First-principles data

CoAuCu4Sn6 [C2/m], (100) slab, slab thickness = 12.5 Å by HSE12 → vacuum work function 4.52 eV